Q: What does SevenNet-l3i5 (machine-learned potential) give for Zn3Te2Se (space group Immm, orthorhombic)?
A: The E_form is -0.26 eV/atom.

Task: estimate the r2SCAN+D3(BJ) result for W4S7Se (space group Cm).
Answer: E_form -0.95 eV/atom

Task: estimate the PET-OMat-S (machine-learned potential) result for SrAg5 (space group F-43m, cubic).
Answer: E_form -0.16 eV/atom

Task: estimate the mBEEF result for Sr2MgSb2 (space group Cmc21, orthorhombic).
Answer: E_form -1.02 eV/atom

Q: What does GGA-PBEsol give for CsAlSi (space group P-6m2)?
A: The E_form is 0.00 eV/atom.

Task: estimate the r2SCAN-L result for YRu2P2 (space group I4/mmm).
Answer: E_form -1.01 eV/atom

Q: What does HSE give for MoPt3 (space group Pmmn, orthorhombic)?
A: The E_form is -0.33 eV/atom.

Task: estimate the rev-vdW-DF2 result for BSe (boron monoselenide) (space group Fmm2, orthorhombic).
Answer: E_form -0.14 eV/atom